Computed values

monoclinic Ga$_3$InO$_6$ [Cm] was studied in GGA-PBE (remark: doubtful: it includes the strain energy of another functional's geometry), where its enthalpy of formation equals -1.63 eV/atom.

Li2TeO3 [Cc] (+0.5% biaxial strain in the (100) plane) was studied in LDA, where its strain energy E$_s$ equals 0.103 meV atom⁻¹ and its ⟨σ$_∥$⟩ (tension positive) equals 0.554 GPa.

Ga3Al3As5Sb [P3m1] (+2% biaxial strain in the (0001) plane) was studied in GFN1-xTB (tight binding) (remark: without LO-TO splitting), where its highest phonon wavenumber at q = 0 (without LO–TO splitting) equals 343 cm^-1.

orthorhombic TaVN$_2$ [Pmm2] was studied in GGA-PBE, where its volume per atom equals 9.9 Å³ per atom.

Within r²SCAN, orthorhombic GaAl$_2$B$_2$As$_5$ [Imm2] (uniaxially strained by -3% along [100]) is found to have a cell length a of 3.612 Å, a b of 3.738 Å, a c-axis length of 27.49 Å, a D$_{calc}$ of 4.651 g cm⁻³, an average nearest-neighbor distance of 2.266 Å and a d$_{min}$(As–first shell) of 2.142 Å.

tetragonal ZrNbO$_4$ [P-4m2] (biaxially strained by +0.75% in the (001) plane) was studied in GGA-PBEsol, where its calculated VBM–CBM gap equals 0.00 eV.

Ag3Cu3Sn2 [Pm] (+2% uniaxial strain along [001], other dimensions held) was studied in GGA-PBE, where its mean density of states in a window of roughly ±0.2 eV centred on E$_F$ equals 0.292 states/eV per atom and its uniaxial tensile stress (negative in compression) equals 2.097 GPa.

iridium (Ir) was studied in LDA, where its mean density of states in a window of roughly ±0.2 eV centred on E$_F$ equals 0.889 states/eV per atom and its average electron speed at the Fermi level equals 8.117 10⁵ m/s.

rhombohedral BST50 (BaSrTi$_2$O$_6$) [R3m] (+2% biaxial strain in (0001), no Poisson relaxation) was studied in rigid-ion Morse (force field) (remark: doubtful), where its strain energy E$_s$ equals 12.28 meV atom⁻¹ and its ⟨σ$_∥$⟩ (tension positive) equals 7.506 GPa.

Within r²SCAN, trigonal SnGe$_5$Si$_2$ [P3m1] (P3m1 chemical order, 30% hetero-pairs) is found to have a volume per atom of 23.4 Å³ per atom.

Within GLLB-SC, GeSi2O6 [C222] (+0.5% uniaxial strain along [100]) (remark: doubtful) is found to have a hole eff. mass (directional harmonic avg.) of 3.534 m0.

Within HSE06@PBE, calcium carbide-II is found to have a calculated minimum direct energy gap of 4.056 eV.

B19 MoIr was studied in r²SCAN, where its mean density of states in a window of roughly ±0.2 eV centred on E$_F$ equals 0.661 states/eV per atom and its average electron speed at the Fermi level equals 5.884 10⁵ m/s.

orthorhombic FePtNi$_2$ [Pmma] (uniaxially strained by +2.4% along [100]) was studied in PET-OMat-S (machine-learned potential), where its strain energy E$_s$ equals 5.163 meV atom⁻¹ and its uniaxial tensile stress (negative in compression) equals 5.203 GPa.

orthorhombic AlGaPAs [Pmc2$_1$] was studied in GGA-PBEsol, where its maximum first-shell bond length around arsenic equals 2.453 Å.

Ga4N3As [Amm2] (at 1.5 GPa) was studied in GGA-PBE, where its volume per atom equals 14.3 Å³ per atom.